First-principles data

Within PBE, AgCuSnBi in P3m1 is found to have an in-plane ρλ product of 10.31 10⁻¹⁶ Ω m² and a (ρλ)_c of 18.28 10⁻¹⁶ Ω m².
Mo2CuAl in P4/mmm was studied in PBE, where its in-plane ρλ product equals 8.388 10⁻¹⁶ Ω m² and its (ρλ)_c equals 12.88 10⁻¹⁶ Ω m².
Zr2Ag in I4/mmm (pressure: 3 GPa) was studied in PBEsol, where its in-plane ρλ product equals 13.53 10⁻¹⁶ Ω m² and its (ρλ)_c equals 11.85 10⁻¹⁶ Ω m².
L11 PdPt was studied in PBEsol, where its in-plane ρλ product equals 4.115 10⁻¹⁶ Ω m² and its (ρλ)_c equals 4.429 10⁻¹⁶ Ω m².
body-centered tetragonal In (pressure: 4 GPa) was studied in PBE, where its in-plane ρλ product equals 6.538 10⁻¹⁶ Ω m² and its (ρλ)_c equals 7.474 10⁻¹⁶ Ω m².
Within LDA, RuMo in P-6m2 (in the unit cell of RuIr) is found to have an in-plane ρλ product of 5.018 10⁻¹⁶ Ω m² and a (ρλ)_c of 6.431 10⁻¹⁶ Ω m².
Within PBEsol, NbTaMo2 in P4/mmm is found to have an in-plane ρλ product of 6.588 10⁻¹⁶ Ω m² and a (ρλ)_c of 6.626 10⁻¹⁶ Ω m².
CuAu-type NaBi was studied in PBEsol, where its in-plane ρλ product equals 9.544 10⁻¹⁶ Ω m² and its (ρλ)_c equals 35.93 10⁻¹⁶ Ω m².
NiAs-type PtSn in P63/mmc was studied in PBEsol, where its in-plane ρλ product equals 8.485 10⁻¹⁶ Ω m² and its (ρλ)_c equals 16.23 10⁻¹⁶ Ω m².
OsPt2Ni in P4/mmm was studied in PBEsol, where its in-plane ρλ product equals 4.861 10⁻¹⁶ Ω m², its (ρλ)_c equals 5.401 10⁻¹⁶ Ω m², its Poisson's ratio νH in the Hill approximation equals 0.310, its longitudinal wave speed cL in a polycrystal equals 5.023 km s⁻¹, its polycrystalline shear wave velocity equals 2.635 km s⁻¹ and its θD from elastic constants equals 367.1 K.
hexagonal NbB2 (pressure: 2.5 GPa) was studied in PBE, where its in-plane ρλ product equals 6.092 10⁻¹⁶ Ω m² and its (ρλ)_c equals 5.917 10⁻¹⁶ Ω m².
Within PBE, ScAu2 in I4/mmm is found to have an in-plane ρλ product of 16.17 10⁻¹⁶ Ω m² and a (ρλ)_c of 16.33 10⁻¹⁶ Ω m².